{"formula": "YInO3", "sg": "Pnma", "xc": "G0W0@r2SCAN (with r2SCAN's spin-orbit coupling added)", "calculated least direct gap by G0W0 with spin-orbit coupling [eV]": 4.73, "calculated excess of the least direct gap over the band gap by G0W0 with spin-orbit coupling [eV]": 0.00}
{"formula": "Ca3MgSnTe5", "sg": "R-3m", "xc": "G0W0@r2SCAN (with r2SCAN's spin-orbit coupling added)", "calculated least direct gap by G0W0 with spin-orbit coupling [eV]": 1.09, "calculated excess of the least direct gap over the band gap by G0W0 with spin-orbit coupling [eV]": 0.07}